First-principles data

## amorphous Ga-Zn mixed oxide with a molar Ga-to-Zn ratio of 1:1, O atom (bonded to 1 Ga and 3 Zn; 3.01 Å from the defect) at an O vacancy holding one H (charge +1; as H on metal; the missing O was bonded to 1 Ga and 3 Zn; nearest metals Zn at 1.7 Å, Zn at 1.8 Å, Zn at 2.6 Å, Ga at 3.2 Å and Ga at 3.2 Å)
DFT-r2SCAN results
remark: not checked against measurements; a learned potential made the glass; includes a lasting rearrangement of the glass; without the cell's charged background, about 0.2 eV higher per unit of positive charge; with the core hole its sign may differ
initial-state contribution to the O 1s binding energy shift from the average over O atoms in the defect-free film: 0.36 eV
initial-state ΔBE(O 1s) vs. the same atom without the defect: 0.28 eV